DFT-PBE gives RbNaO6 (space group I222) an energy of mixing from NaO3 and RbO3 in the I4/mcm structure of 2.971 meV/atom.